First-principles data

With hybrid DFT (HSE06), we obtain for the Zr–O complex (Zr(In)–O(i)) in cubic In2O3 (charge 0, spin 1/2, on the In site with 6 O at a mean 2.19 Å, about C1 symmetry, nucleus: In with 6 O at 2.13 to 2.27 Å, 3.11 Å from the atom with the most spin) (remark: this charge is never the stable one) a quadrupole coupling eQVzz/h of ¹¹⁵In of 168 MHz, a field-gradient asymmetry η of 0.08, a net spin on the atom (in its Voronoi cell) of -0.003 electrons, a net s spin on the atom (in its PAW sphere) of -0.002 electrons and a net p spin on the atom (in its PAW sphere) of -0.002 electrons.